Computed values

Calculations on magnesium replacing gallium next to zinc replacing gallium in alpha-gallium(III) nitride (charge -1, spin 1/2, about C1 symmetry, nucleus: Ga with 4 N at 1.93 to 1.95 Å, 3.64 Å from the atom with the most spin) with HSE06 (remark: the isotropic part lacks core polarization) yield an isotropic hf interaction constant a of ⁶⁹Ga of -21.6 MHz and an axial hyperfine coupling constant b of ⁶⁹Ga (with A∥ = a + 2b) of 0.42 MHz.
Calculations on germanium replacing gallium next to titanium replacing gallium in monoclinic gallium(III) oxide (charge +1, spin 1/2, on the Ga site with 4 O at a mean 1.84 Å and the Ga site with 6 O at a mean 2.00 Å, about C1 symmetry, nucleus: Ga with 6 O at 1.93 to 2.04 Å, 3.11 Å from the atom with the most spin) with r²SCAN on HSE06 geometries (remark: rough, as it's sensitive to the k-mesh; the isotropic part lacks core polarization; in a test radical the isotropic part was over 25% off the all-electron value) yield an isotropic hf interaction constant a of ⁶⁹Ga of 123 MHz and an axial hyperfine coupling constant b of ⁶⁹Ga (with A∥ = a + 2b) of 0.83 MHz.